We ran DFT-HSE06 on the S_O-V_Hf associate in monoclinic hafnium oxide (P2₁/c, monoclinic) (charge -1, spin 1/2, on the O site with 3 Hf at a mean 2.08 Å, about C1 symmetry, nucleus: O with 2 Hf at 1.96 to 1.98 Å, 2.37 Å from the atom with the most spin) (remark: this charge is never the stable one) and found that its ¹⁷O HFC principal value Aii (lowest in magnitude) is -47.1 MHz, its oxygen-17 hyperfine interaction tensor eigenvalue with the middle absolute value is -48.2 MHz, its largest-magnitude principal value of the ¹⁷O hyperfine tensor is -138 MHz and its core contribution to the ¹⁷O Fermi contact term is 25.2 MHz. When the reaction O-Fe(iPr-amd)* + H2O → O-Fe(OH)* + HiPr-amd (co-reactant's ligand exchange; following O-H* + Fe(iPr-amd)2 → O-Fe(iPr-amd)* + HiPr-amd; the grafted Fe is bonded to one O and one OH of the surface; iPr-amd = N,N'-diisopropylacetamidinato) on SiO₂(101) surface (α-cristobalite) bearing 4.9 OH/nm² as single silanols (A = 1.63 nm² per surface cell) is calculated with RPBE//r2SCAN+rVV10 (remark: not checked against measurements), the reactant adsorption energy (negative if bound) is -0.41 eV, the reaction energy with both reactants and products at infinite separation is -0.25 eV, the E(separated products, best site found) − E(separated reactants) is -0.50 eV, the reaction energy from separated reactants to adsorbed products, before desorption is -0.76 eV and the desorption energy of the volatile product is 0.50 eV.